clean InN(0001)-2×2 with In adatoms, neutral C atom on N's site, 1.30 nm² cell | r²SCAN+rVV10 (remark: its electronic state is in doubt; the polar slab has an unscreened field) | mean length of the C atom's bonds to the host (in the fourth atomic layer): 2.18 Å